First-principles data

wurtzite AlN, Be–C defect pair (Be(Al)–C(N)), charge -1, spin 1/2, about C3v symmetry, nucleus: Al with 4 N at 1.89 to 1.90 Å, 4.79 Å from the atom with the most spin, mean of 3 alike
functional: DD-PBE0 on HSE06 geometries
²⁷Al quadrupolar coupling constant: 0.95 MHz
Voronoi spin population of the atom: 0.004 electrons

alpha-Al2O3, Y–Y defect pair (Y(Al)–Y(Al)), charge +1, spin 1/2, about C1 symmetry, nucleus: Al with 6 O at 1.80 to 2.01 Å, 1.97 Å from the atom with the most spin
functional: DD-PBE0 on HSE06 geometries
²⁷Al quadrupolar coupling constant: 4.14 MHz
Voronoi spin population of the atom: -0.009 electrons